First-principles data

We ran DD-PBE0 on r2SCAN geometries on an isolated In atom dissolved in compacted a-SiO2 (charge q = +3, E_F − E_VBM = E_g/2, mean of the per-cell minimum-energy sites) (remark: not checked against measurements; the glass is a bond-switching model) and found that its solution energy referenced to the isolated In atom is 1.83 eV.

When a Si dangling bond (backed by three O) with As in place of the Si near the interface of SiO2 on Si0.75Ge0.25(110) strained to Si (a-SiO2 side of interface 2, d = 4.3 Å) is calculated with hybrid DFT (HSE06) (remark: one site in one model; not checked against measurements), the passivation reaction energy (negative if exothermic) exchanging atoms with grey As and Si (Fermi level at mid-gap of Si0.75Ge0.25) is 1.82 eV.

We ran r2SCAN + T-matrix and Boltzmann transport on vanadium on the Al site in alpha-alumina (+2 charge state, 1 × 10²⁰ defects per cm³, excluding scattering by free carriers, isotropic average) (remark: this method missed its lab check on dopants that give free carriers; the defect's scattering is probably a little low) and found that its phonon heat conductivity at a temperature of 200 K is 56.2 W m⁻¹ K⁻¹, its phonon heat conductivity at a temperature of 400 K is 23.4 W m⁻¹ K⁻¹ and its phonon heat conductivity at a temperature of 600 K is 15.6 W m⁻¹ K⁻¹.

When a Ga atom (bonded to 4 O; 2.78 Å from the defect) at an O vacancy holding one H (charge -1; as H on metal; the missing O was bonded to 2 In and 1 Zn; nearest metals In at 1.8 Å, In at 1.9 Å, Zn at 2.2 Å, Ga at 2.8 Å and Ga at 3.0 Å) in amorphous InGaZnO4 is calculated with DFT (r2SCAN) (remark: such values missed their lab check; a learned potential made the glass; the structure isn't a minimum in HSE06; it may ionize in a larger cell; metals trap two of the electrons, and in HSE06 such forms are almost never as stable as charge +1), the NQCC C_Q for Ga-71 is -8.8 MHz and the asymmetry parameter of the nuclear quadrupole interaction is 0.73.